Calculated properties

We ran GGA-PBEsol on PbSiCSn [P3m1] and found that its D_calc is 7.063 g cm⁻³, its mean nearest-neighbor separation is 2.226 Å, its length of lattice vector a is 3.418 Å, its c-axis length is 8.503 Å and its average distance from the Pb site to its 4 nearest neighbors is 3.265 Å.
When ordered In1.5Ga0.5NAs [Pmm2] is calculated with GGA-PBEsol, the D_calc is 6.186 g cm⁻³, the mean nearest-neighbor separation is 2.250 Å, the length of lattice vector a is 3.694 Å, the b lattice parameter is 3.878 Å, the c-axis length is 11.10 Å and the average distance from the N site to its 4 nearest neighbors is 2.186 Å.
We ran GGA-PBEsol on TaSbO5 [Amm2] and found that its D_calc is 6.567 g cm⁻³, its mean nearest-neighbor separation is 1.930 Å, its length of lattice vector a is 3.841 Å, its b lattice parameter is 3.864 Å, its c-axis length is 13.04 Å and its average distance from the Sb site to its 6 nearest neighbors is 1.985 Å.
When ordered Cd0.75Mg0.25S0.5Se0.5 [Cmm2] is calculated with GGA-PBEsol, the D_calc is 4.693 g cm⁻³, the mean nearest-neighbor separation is 2.515 Å, the length of lattice vector a is 8.358 Å, the b lattice parameter is 8.362 Å, the c-axis length is 5.910 Å and the average distance from the Mg site to its 4 nearest neighbors is 2.512 Å.
When CoZnOSe [P3m1] is calculated with GGA-PBEsol, the D_calc is 5.798 g cm⁻³, the mean nearest-neighbor separation is 2.064 Å, the length of lattice vector a is 3.485 Å, the c-axis length is 5.970 Å and the average distance from the Se site to its 4 nearest neighbors is 2.369 Å.
When BaSrCaMgSn2O8 [P3m1] is calculated with GGA-PBE, the D_calc is 4.989 g cm⁻³, the mean nearest-neighbor separation is 2.075 Å, the length of lattice vector a is 5.861 Å, the c-axis length is 7.327 Å and the average distance from the Sn site to its 4 nearest neighbors is 1.961 Å.
When ZrSi2Ge3 [P3m1] is calculated with GGA-PBE, the D_calc is 4.182 g cm⁻³, the mean nearest-neighbor separation is 2.465 Å, the length of lattice vector a is 3.996 Å, the c-axis length is 10.49 Å and the average distance from the Zr site to its 4 nearest neighbors is 2.664 Å.
In the lab, Ag2O (Pn-3m) shows a density of 7.1 g/cm³ (293 to 298 K) and a = 4.74 Å (C3 (cuprite type), diffraction). When cuprite-structure Ag2O is calculated with LDA, the D_calc is 7.673 g cm⁻³, the mean nearest-neighbor separation is 2.012 Å, the length of lattice vector a is 4.646 Å and the average distance from the Ag site to its 2 nearest neighbors is 2.012 Å.
When Zr2WTiO8 [Pm] is calculated with GGA-PBEsol, the D_calc is 6.340 g cm⁻³, the mean nearest-neighbor separation is 2.002 Å, the length of lattice vector a is 4.784 Å, the b lattice parameter is 3.103 Å, the c-axis length is 9.566 Å and the angle between the a and c axes of the conventional cell is 90.53 deg.
We ran GGA-PBEsol on ZrGe3O8 [Pmmm] and found that its D_calc is 5.837 g cm⁻³, its mean nearest-neighbor separation is 1.914 Å, its length of lattice vector a is 2.973 Å, its b lattice parameter is 6.436 Å, its c-axis length is 6.498 Å and its average distance from the Ge site to its 6 nearest neighbors is 1.931 Å.
When NiPd2Zn [P4/mmm] is calculated with GGA-PBEsol, the D_calc is 10.70 g cm⁻³, the mean nearest-neighbor separation is 2.571 Å, the length of lattice vector a is 4.249 Å, the c-axis length is 2.897 Å and the average distance from the Pd site to its 12 nearest neighbors is 2.698 Å.
We ran GGA-PBE on LuCuPF [R3m] and found that its D_calc is 7.650 g cm⁻³, its mean nearest-neighbor separation is 2.308 Å, its length of lattice vector a is 3.933 Å, its c-axis length is 14.03 Å and its average distance from the Cu site to its 4 nearest neighbors is 2.350 Å.
We ran GGA-PBEsol on Mg3GeZn2O6 [P1] and found that its D_calc is 4.343 g cm⁻³, its mean nearest-neighbor separation is 1.951 Å, its length of lattice vector a is 3.163 Å, its b lattice parameter is 5.124 Å, its c-axis length is 8.862 Å and its average distance from the Ge site to its 4 nearest neighbors is 2.196 Å.
We ran GGA-PBEsol on CuZn3O4 [Cm] and found that its D_calc is 5.726 g cm⁻³, its mean nearest-neighbor separation is 1.956 Å, its length of lattice vector a is 11.86 Å, its b lattice parameter is 3.210 Å, its c-axis length is 5.590 Å and its angle between the a and c axes of the conventional cell is 118.1 deg.
When TaSiC2 [P3m1] is calculated with GGA-PBEsol, the D_calc is 7.978 g cm⁻³, the mean nearest-neighbor separation is 1.956 Å, the length of lattice vector a is 3.211 Å and the average distance from the Ta site to its 4 nearest neighbors is 2.062 Å.
Experimentally, BiTe (Fm-3m) has a = 6.47 Å (halite, 298 K). Experimentally, BiTe (tsumoite, P-3m1) has a density of 8.23 g/cm³ (calculated from X-ray cell). When BiTe [Fm-3m] is calculated with GGA-PBE, the D_calc is 8.122 g cm⁻³, the mean nearest-neighbor separation is 3.252 Å, the length of lattice vector a is 6.505 Å and the average distance from the Bi site to its 6 nearest neighbors is 3.252 Å.
We ran r²SCAN on InGaSe3 [P63/mmc] and found that its D_calc is 5.615 g cm⁻³, its mean nearest-neighbor separation is 2.598 Å, its length of lattice vector a is 4.187 Å, its c-axis length is 16.42 Å and its mean radius of the first coordination shell around the selenium site is 2.678 Å.
We ran GGA-PBE on W6C5 [C2/m] and found that its D_calc is 15.86 g cm⁻³, its mean nearest-neighbor separation is 2.157 Å, its length of lattice vector a is 5.309 Å, its b lattice parameter is 9.200 Å, its c-axis length is 5.287 Å and its angle between the a and c axes of the conventional cell is 109.4 deg.
We ran GGA-PBE on ZnAu2Sb2 [I4/mmm] and found that its D_calc is 9.946 g cm⁻³, its mean nearest-neighbor separation is 2.929 Å, its length of lattice vector a is 3.939 Å, its c-axis length is 15.13 Å and its average distance from the Zn site to its 16 nearest neighbors is 3.661 Å.
When Mg4GaSb [R-3m] is calculated with GGA-PBEsol, the D_calc is 3.337 g cm⁻³, the mean nearest-neighbor separation is 2.736 Å, the length of lattice vector a is 4.625 Å, the c-axis length is 23.26 Å and the average distance from the Ga site to its 8 nearest neighbors is 2.740 Å.
When PbTaCSn [R3m] is calculated with r2SCAN+rVV10, the D_calc is 10.09 g cm⁻³, the mean nearest-neighbor separation is 2.309 Å, the length of lattice vector a is 3.353 Å, the c-axis length is 52.62 Å and the mean radius of the first coordination shell around the tantalum site is 2.038 Å.
When GaGe2SbSe5 [P3m1] is calculated with rev-vdW-DF2, the D_calc is 5.737 g cm⁻³, the mean nearest-neighbor separation is 2.736 Å, the length of lattice vector a is 3.937 Å, the c-axis length is 15.78 Å and the mean radius of the first coordination shell around the selenium site is 2.800 Å.
When CsOs2O6 [Fd-3m] (+1.5% biaxial strain in the (001) plane) is calculated with r²SCAN, the D_calc is 7.511 g cm⁻³, the mean nearest-neighbor separation is 2.059 Å, the minimum first-shell coordination distance d_min of Os is 1.919 Å, the largest Os–ligand distance in the first coordination shell is 1.936 Å and the strain along the (001) plane normal is -1.152 %.
We ran GGA-PBE on CdZnS2 [P-4m2] and found that its D_calc is 4.392 g cm⁻³, its mean nearest-neighbor separation is 2.420 Å, its length of lattice vector a is 3.993 Å, its c-axis length is 5.736 Å and its average distance from the S site to its 4 nearest neighbors is 2.461 Å.